Calculated properties

Crystal	Case	Functional	Vertical rise Δz of C at 49.72 fs [angstrom]	Vertical rise Δz of C at 64.64 fs [angstrom]
TiC(100) surface without adsorbates	recoil ejection of C from the surface, kick along the outward normal to the C atom, which has 5 C-Ti bonds to the surface and is outermost, 0.75 nm² cell at 0 K, one trajectory after a recoil of 9.722 eV	r2SCAN molecular dynamics	3.55	4.08